| Compound | Symmetry | Theory | Result |
|---|---|---|---|
| TiSnF6 | C2/m | DFT (r2SCAN) | d_NN(Ti–F) 1.88 Å; d_NN(Sn–F) 2.39 Å |
| FeZn15 | P-6m2 | DFT (r2SCAN) | d_NN(Fe–Zn) 2.63 Å; shortest Zn–Zn distance 2.65 Å |